crystal; space group; system; method; remark; result
CrCo5Al4; No. 123; -; PBEsol; -; formation energy per atom -0.5 eV/atom
Ga5P4As; I-4m2; (100) surface, 3.9 Å film; r2SCAN; -; surface formation energy 0.7 J/m2
Mg3RhGa2; No. 71; -; BEEF-vdW; -; calculated E_gap 0.0 eV
MoAl12; No. 204; -; SCAN+rVV10; doubtful; density of states N(E) averaged over approximately E_F ± 0.4 eV 0.301 states/eV per atom